compound	system	method	result
gas-phase addition Mo((CH3)3CN)2Cl2 + H2O → Mo((CH3)3CNH)((CH3)3CN)(OH)Cl2	-	ωB97X-D3(BJ)	Hirshfeld charge of Mo in the first reactant 0.70 e; H–O bond length (reacting bond, second reactant) 0.96 Å; Mayer bond order in reactant 2 of the H–O bond involved in the reaction 1.00
addition channel of the gas-phase MoOCl4 + HCOOH reaction leading to Mo(HCOO)(OH)Cl4	-	ωB97X-D3(BJ)	Hirshfeld charge of Mo in the first reactant 0.82 e; H–O bond length (reacting bond, second reactant) 0.97 Å; Mayer bond order in reactant 2 of the H–O bond involved in the reaction 0.95
vapor-phase addition of CH3OH to the molybdenum complex Mo((CH3)3CN)2(N(CH3)2)2 to form Mo((CH3)3CNH)((CH3)3CN)(N(CH3)2)2(CH3O)	-	ωB97X-D3(BJ)	Hirshfeld charge of Mo in the first reactant 0.76 e; H–O bond length (reacting bond, second reactant) 0.96 Å; Mayer bond order in reactant 2 of the H–O bond involved in the reaction 0.98
gas-phase addition MoO2(acac)2 + Si2H6 → Mo(SiH3O)2(acac)2	acac: acetylacetonate	ωB97X-D3(BJ)	Hirshfeld charge of Mo in the first reactant 0.93 e; Si-Si bond length (reacting bond, second reactant) 2.33 Å; second-reactant Si–Si Mayer bond order for the bond that reacts 0.95; second reactant's Hirshfeld charge on the reaction-site silicon atom 0.2 e